Computed values

| Compound | Symmetry | Functional | Remark | ΔE_mix vs. P63/mmc Mn3Sn and P63/mmc Fe3Sn [meV/atom] |
|---|---|---|---|---|
| monoclinic Mn3Fe3Sn2 | Pm, no. 6 | DFT (r2SCAN) | doubtful: it includes the strain energy of another functional's geometry | -14.56 |
| MnFe5Sn2 | Amm2 | DFT (r2SCAN) | doubtful: it includes the strain energy of another functional's geometry | -17.30 |